Task: estimate the RPBE result for Nb diffusion along the Σ7 (21-30)[0001] symmetric tilt grain boundary in hcp Ru (remark: the same calculation in r2SCAN missed its lab check; may depend on the cell's width).
Answer: migration barrier of the Nb interstitial or interstitialcy (along [0001]) 2.07 eV and migration barrier of the Nb interstitial or interstitialcy (along [4-510]) 3.55 eV

Q: What does RPBE give for Nb diffusion along the Σ17 (530)[001] symmetric tilt grain boundary in bcc Mo (remark: the same calculation in r2SCAN missed its lab check; may depend on the cell's width)?
A: The migration barrier of the Nb interstitial or interstitialcy (along [3-50]) is 1.91 eV.